Within a learned potential, on a structure that the potential relaxed and DFT didn't, ordered In₀.₅Ga₀.₅ (#123) is found to have a MLIP-relaxed volume (no DFT relaxation) of 21.91 Å³ per atom, an E_f (MLIP energy and geometry, not DFT-relaxed) of 0.035 eV/atom and a ΔE_MLIP vs. competing phases (MLIP-relaxed, not DFT-relaxed) of 35 meV/atom.